DFT results

At the r²SCAN with HSE06 band edges level, Bi_{As} in ordered In₀.₂₅Al₀.₇₅As (P4̄3m, #215) (ordered alloy, under the most favorable growth conditions for the defect, Δμ_Bi = 0 eV and Δμ_As = -0.6 eV relative to the elemental phases) (remark: not converged with the cell's size; not checked against measurements) shows a formation energy E_f of the defect with charge +1 for a Fermi level at the top of the valence band of 0.87 eV.

According to r²SCAN with HSE06 band edges, Re on Ga's site in CuAu-ordered GaAlAs2 (P-4m2) (an ordered alloy, in the growth that favours it most, with chemical potentials relative to the elements of 0 eV for Re and -0.75 eV for Ga) (remark: not checked against measurements) has a formation energy E_f of the defect with charge +2 for a Fermi level at the top of the valence band of 1.96 eV, a formation energy E_f of the defect with charge +1 for a Fermi level at the top of the valence band of 2.09 eV, a formation energy E_f of the defect with charge 0 for a Fermi level at the top of the valence band of 2.71 eV, a formation energy E_f of the defect with charge -1 for a Fermi level at the top of the valence band of 4.47 eV and a defect formation energy E^f for a mid-gap Fermi level of 2.71 eV.